compound & symmetry & functional & result \\
\hline
MgCdS2 & I4_1/amd, no. 141 & r2SCAN & E_form -1.18 eV per atom \\
InGaSe3 & Cmc2_1, no. 36 & HSE06 & calculated min. direct gap 1.93 eV; calculated Eg (with SOC) 1.72 eV \\
Pd5AgGa & P4/mmm, no. 123 & r2SCAN & 4d-projected local density of states at the Fermi level per eV per palladium atom 0.58; 4d-projected local density of states at the Fermi level per eV per silver atom 0.099; 4s-projected local density of states at the Fermi level per eV per gallium atom 0.075; 4p-projected local density of states at the Fermi level per eV per gallium atom 0.29 \\
BaNd2PdO5 & P4/mbm, no. 127 & r2SCAN & zz component of the Ba electric-field-gradient tensor in its principal axis system -6.43 ×10²¹ V/m²; EFG asymmetry (Ba) 0.00; unsigned quadrupole coupling constant (QCC) of Ba 36.7 MHz; highest Ba NQR frequency 18.4 MHz \\
Mg5Zn & Amm2, no. 38 & r2SCAN & unscreened Drude ħω_p 6.44 eV; minimum Drude plasma frequency over polarization directions 5.98 eV; energy of the lowest-lying plasmon 11.13 eV; plasmonic quality factor −ε1/ε2 at 633 nm 2.9; solar-weighted absorptance of an optically thick sample 12 %; visible transmittance T_vis at a film thickness of 10 nm 20 % \\
GdHoH2I4 & P-6m2 & r2SCAN+rVV10 & nearest-neighbour Gd–H distance 2.30 Å; nearest-neighbour Ho–H distance 2.30 Å; nearest-neighbour Ho–I distance 3.11 Å; nearest-neighbour Gd–I distance 3.14 Å \\
BaScIn & P4/nmm & r2SCAN & intraband plasma frequency 0.37 eV; root mean square (RMS) electron velocity on the Fermi surface 2.56 ×10⁵ m/s; ωp,min 0.23 eV; maximum Drude plasma frequency 0.42 eV; resistivity–mean free path product along the best axis 958 ×10⁻¹⁶ Ω m² \\
Mn3Ti3Sn2O16 & Cm & r2SCAN+U & average Bader charge of Mn 2.00 e; average Bader charge of Ti 2.38 e; average Bader charge of Sn 2.60 e; average Bader charge of O -1.15 e \\
Mg5NbIr6 & Immm, no. 71 & r2SCAN & nearest-neighbour Nb–Ir distance 2.65 Å; nearest-neighbour Mg–Ir distance 2.67 Å \\
Li3Ho3ZrS8 & R-3m & r2SCAN shifted to the HSE06 gap & long-wavelength limit of the optical refractive index n∞ 2.40; electronic contribution to the dielectric constant 5.77; n at 589 nm 2.56; Δn(λ → ∞) 0.151; 589 nm birefringence 0.196; E_onset (direct absorption, α = 1/μm) 2.79 eV \\
Cs4K2SbAs & P-6m2, no. 187 & r2SCAN+rVV10 & volume 46.1 Å³ per atom \\
CaTa2O3(PO4)2 & C2/c, no. 15 & r2SCAN & average Bader charge of Ca 1.67 e; average Bader charge of Ta 3.12 e; average Bader charge of P 3.91 e; average Bader charge of O -1.43 e \\